Computed values

Formula & Symmetry & Case & Functional & Result \\
\hline
Al$_{2}$CuRu & P4/mmm & - & r²SCAN & density of states within about 0.2 eV of the Fermi level 0.280 states/eV per atom; mean Fermi velocity 6.986 10⁵ m/s \\
Hf3NbC4 & R-3m & neutral Nb vacancy, 32-atom cell & GGA-PBE & density of states within about 0.4 eV of the Fermi level 0.265 states/eV per atom \\